First-principles data

D022 NbAl3, +2% [110] uniaxial strain, lateral dimensions fixed | optB88-vdW | density of states within about 0.2 eV of the Fermi level: 0.130 states/eV per atom
InAl2As3 (P3m1) | WC | calculated band gap: 0.7 eV
ordered Ga0.5In0.5As (P-4m2) | DFT-PBEsol | density: 5.458 g/cm³ | mean distance to the nearest neighbour: 2.530 Å | lattice constant a: 4.152 Å | lattice constant c: 11.80 Å | mean distance from the In site to its 4 nearest neighbours: 2.613 Å
GaScIn2N4 (I-4m2) | DFT-PBEsol | density of states within about 0.2 eV of the Fermi level: 0.013 states/eV per atom
LiAl (Fd-3m), using the LiZn cell parameters | DFT-PBE | density of states within about 0.2 eV of the Fermi level: 0.161 states/eV per atom | mean Fermi velocity: 5.345 10⁵ m/s
NbRe2 (I4/mmm) | DFT-PBEsol | density: 16.60 g/cm³ | mean distance to the nearest neighbour: 2.721 Å | lattice constant a: 3.150 Å | lattice constant c: 9.387 Å | mean distance from the Re site to its 8 nearest neighbours: 2.722 Å
ordered K0.75Li1.25S (P-43m) | vdW-DF2 | formation energy: -1.4 eV/atom
GaAl2P3 (I-4m2) | PET-OMAD-S (machine-learned potential) (remark: without LO-TO splitting) | highest zone-center phonon: 442 cm-1